Ti4Ni2C in Fd-3m by r²SCAN => absorption cross section per particle volume (C_abs/V) for a small sphere immersed in water, 400 to 700 nm 9.7 μm²/μm³, absorption cross section per particle volume (C_abs/V) for a small sphere immersed in water, 700 to 1350 nm 5.8 μm²/μm³
HfTiMnIn in P4mm by r²SCAN => absorption cross section per particle volume (C_abs/V) for a small sphere immersed in water, 400 to 700 nm 13 μm²/μm³, absorption cross section per particle volume (C_abs/V) for a small sphere immersed in water, 700 to 1350 nm 5.6 μm²/μm³